AlCs3F6 (No. 139) was studied in LDA, where its computed band gap equals 5.94 eV.
Within PBEsol, AlGd2NSm (No. 123) is found to have a net moment of 4.02 μB/atom.
Within PBEsol, Nb2Ir2GaBi (I-42d) is found to have an energy of formation of -0.35 eV/atom.
Within LDA, CoLa5Sn (No. 123) (-3.6% biaxial strain in the (001) plane) is found to have a reflectance at 589 nm of 61.03 %, a refractive index at 589 nm of 2.733, an extinction coefficient at 589 nm of 3.757, a refractive index at 193 nm of 0.663 and an extinction coefficient at 193 nm of 2.099.
Within PBEsol, Cu2PtSc (No. 123) (remark: without LO-TO splitting) is found to have a top optical phonon of 253 cm-1.
LiLu2NbO6 (No. 14) (+1.6% biaxial strain in the (010) plane) was studied in HSE06+BSE (remark: doubtful), where its binding energy of the lowest direct exciton equals 0.984 eV, its energy of the lowest bright exciton equals 4.505 eV and its refractive index at 589 nm with excitons equals 2.178.
GeO (No. 186) was studied in GLLB-SC, where its computed smallest direct gap equals 3.191 eV.
Cs2PbZn2S4 (C2/m) was studied in revPBE0, where its onset of strong absorption (10 per μm) equals 4.451 eV, its reflectance at 589 nm equals 15.32 %, its refractive index at 589 nm equals 2.286, its extinction coefficient at 589 nm equals 0.000, its refractive index at 193 nm equals 2.294 and its extinction coefficient at 193 nm equals 1.528.
Within r2SCAN, Cu6InPt (No. 187) (at 5 GPa) is found to have a lattice constant a of 5.255 Å, a lattice constant c of 4.262 Å, a density of 11.26 g/cm³, a mean distance to the nearest neighbour of 2.560 Å, a shortest distance from Cu to its first shell of neighbours of 2.500 Å and a longest distance from Cu to its first shell of neighbours of 2.754 Å.
FeNi2Pt (No. 123) was studied in PBEsol (remark: without LO-TO splitting), where its top optical phonon equals 247 cm-1.
CdLi2S2Se2Si (No. 6) was studied in r2SCAN, where its computed band gap equals 2.43 eV.
C2HfV2 (No. 12) (C2/m order) was studied in PBEsol, where its density of states within about 0.4 eV of the Fermi level equals 0.575 states/eV per atom and its energy relative to the Immm order equals 146.7 meV/atom.
MgN2Zr (No. 141) was studied in BEEF-vdW, where its hole mass (harmonic mean over directions) equals 0.443 m_e, its shear modulus (Hill average) equals 131.1 GPa, its Young's modulus (Hill average) equals 317.9 GPa, its elastic constant C11 equals 373.9 GPa and its elastic constant C12 equals 124.2 GPa.
CaInAlF6 (P312) was studied in PET-MAD-S 1.6 (machine-learned potential), where its lowest optical phonon at the zone centre (negative if imaginary) equals 35.58 cm⁻¹.
Nb3Pd (No. 223) was studied in RPA@r2SCAN, where its energy of formation equals -0.17 eV/atom.
Co4Ir2MoTi (No. 38) was studied in PBEsol (remark: without LO-TO splitting), where its top optical phonon equals 303 cm-1.